First-principles data

HSE06 on r2SCAN geometries predicts that Se on As's site at the Ga core of the Lomer edge dislocation in GaAs (F$\bar{4}$3m, no. 216) (Burgers vector 1/2⟨110⟩, line along ⟨110⟩, glide plane (001), core structure: 5/7 ring, one defect per 16.0 Å of line) (remark: the same calculation in r2SCAN missed its lab check in Si; includes the potential of a charged line, which depends on the cell; the crystal between the cell's cores is strongly sheared) has a defect–dislocation binding energy at E$_{F}$ = E$_{V}$ + 0.28 eV, positive for attraction of 0.86 eV and a defect–dislocation binding energy at E$_{F}$ = E$_{V}$ + 0.69 eV, positive for attraction of 0.86 eV.

r2SCAN meta-GGA gives interstitial Na at the threading edge (a-type) dislocation in SiC (P6$_{3}$mc, no. 186) (4H, Burgers vector b = 1/3⟨11-20⟩, dislocation line ∥ [0001], (1$\bar{1}$00) glide plane, most stable core found, one defect every 10.1 Å along the dislocation) (remark: this method missed its lab check in Si; the clean core has a lower form, which was corrected for; may not be converged with the cell's size; a better reconstructed core would probably bind less) a defect–dislocation binding energy at E$_{F}$ = E$_{V}$ + 0.69 eV, positive for attraction of 5.35 eV and a defect–dislocation binding energy at E$_{F}$ = E$_{V}$ + 1.38 eV, positive for attraction of 6.20 eV.

HSE06 on r2SCAN geometries predicts that interstitial Cu at the In core of the Lomer edge dislocation in InP (F$\bar{4}$3m, no. 216) (Burgers vector 1/2⟨110⟩, line along ⟨110⟩, glide plane (001), core structure: 5/7 ring, one defect per 16.7 Å of line) (remark: the same calculation in r2SCAN missed its lab check in Si; includes the potential of a charged line, which depends on the cell; the crystal between the cell's cores is strongly sheared) has a defect–dislocation binding energy at E$_{F}$ = E$_{V}$ + 0.59 eV, positive for attraction of 0.61 eV and a defect–dislocation binding energy at E$_{F}$ = E$_{V}$ + 0.91 eV, positive for attraction of 0.61 eV.

r2SCAN meta-GGA gives Si on Sb's site at the Sb core of the 90° Shockley partial in GaSb (F-43m) (Burgers vector 1/6⟨112⟩, line along ⟨110⟩, glide plane (111), core structure: glide set, with the double-period reconstruction, one defect per 17.3 Å of line) (remark: this method missed its lab check in Si; includes the potential of a charged line, which depends on the cell) a defect–dislocation binding energy at E$_{F}$ = E$_{V}$ + 0.07 eV, positive for attraction of 0.37 eV and a defect–dislocation binding energy at E$_{F}$ = E$_{V}$ + 0.35 eV, positive for attraction of 0.37 eV.

RPBE on PBEsol geometries predicts that V on Nb's site at the 1/2⟨111⟩ edge dislocation in Nb (Im$\bar{3}$m, no. 229) (Burgers vector b = 1/2⟨111⟩, ξ = ⟨112⟩, glide on (110), linear defect density of 1 per 8.0 Å) (remark: the same calculation in r2SCAN missed its lab check in other metals) has a segregation energy to the dislocation, sign chosen so that positive means attraction of 0.43 eV.

HSE06 on r2SCAN geometries predicts that Fe on Al's site at the As core of the 90° Shockley partial in AlAs (F-43m) (Burgers vector 1/6⟨112⟩, line along ⟨110⟩, glide plane (111), core structure: glide set, with the double-period reconstruction, one defect per 16.1 Å of line) (remark: the same calculation in r2SCAN missed its lab check in Si; includes the potential of a charged line, which depends on the cell) has a binding energy to the dislocation in charge state -1 (positive = attractive) of 0.84 eV.

r2SCAN on PBEsol geometries gives Os on Mo's site at the 1/2⟨111⟩ 71° mixed dislocation in Mo (Im$\bar{3}$m, no. 229) (Burgers vector b = 1/2⟨111⟩, ξ = ⟨111⟩, glide on (110), linear defect density of 1 per 8.1 Å) (remark: this method missed its lab check in other metals) a segregation energy to the dislocation, sign chosen so that positive means attraction of 0.62 eV.

DFT (PBEsol) predicts that the W vacancy at the ⟨100⟩ edge dislocation in W (Im$\bar{3}$m, no. 229) (slip vector ⟨100⟩ on (011), line sense along ⟨011⟩, one defect per 8.9 Å of dislocation length) (remark: the same calculation in r2SCAN missed its lab check) has a segregation energy to the dislocation, sign chosen so that positive means attraction of 2.87 eV.

HSE06 on r2SCAN geometries predicts that interstitial F at the perfect screw dislocation in Ge (Fd$\bar{3}$m, no. 227) (Burgers vector 1/2⟨110⟩, line along ⟨110⟩, core structure: glide set, reconstructed with a double period, one defect per 16.1 Å of line) (remark: the same calculation in r2SCAN missed its lab check in Si; an electronic state is unsure) has a defect–dislocation binding energy at E$_{F}$ = E$_{V}$ + 0.17 eV, positive for attraction of 1.22 eV and a defect–dislocation binding energy at E$_{F}$ = E$_{V}$ + 0.42 eV, positive for attraction of 0.72 eV.

r2SCAN meta-GGA predicts that interstitial H at the 90° Shockley partial in Si (Fd$\bar{3}$m, no. 227) (Burgers vector 1/6⟨112⟩, line along ⟨110⟩, glide plane (111), core structure: glide set, with the single-period reconstruction, one defect per 15.4 Å of line) (remark: this method missed its lab check; the clean core has a lower form, which was corrected for) has a dislocation binding energy with the Fermi level at the middle of the band gap, positive if attractive, defect charge +1 in the bulk and 0 at the dislocation core of 0.71 eV, a binding energy to the dislocation in charge state +1 (positive = attractive) of 0.47 eV, a binding energy to the dislocation in charge state 0 (positive = attractive) of 0.93 eV and a binding energy to the dislocation in charge state -1 (positive = attractive) of 0.98 eV.